{"formula": "α-gallium(III) nitride", "case": "Fe dopant on a Ga site adjacent to an In dopant on a Ga site, charge 0, spin 5/2, about Cs symmetry, nucleus: Ga with 4 N at 1.94 to 1.95 Å, 3.15 Å from the atom with the most spin, mean of 2 alike", "xc": "PBEsol on HSE06 geometries", "remark": "the isotropic part lacks core polarization", "isotropic hf interaction constant a of ⁶⁹Ga [MHz]": 10.0, "Ga-69 dipolar hyperfine constant A_dip (A∥ = A_iso + 2A_dip) [MHz]": 1.19}
{"formula": "β-gallium(III) oxide", "sg": "C2/m", "case": "Au dopant on a Ga site, charge -1, spin 1/2, on the Ga site with 6 O at a mean 2.00 Å, about C1 symmetry, nucleus: Ga with 4 O at 1.80 to 1.86 Å, 3.37 Å from the atom with the most spin", "xc": "r²SCAN on HSE06 geometries", "remark": "the isotropic part lacks core polarization; in a test radical the isotropic part was over 25% off the all-electron value", "isotropic hf interaction constant a of ⁶⁹Ga [MHz]": 18.7, "Ga-69 dipolar hyperfine constant A_dip (A∥ = A_iso + 2A_dip) [MHz]": 2.30}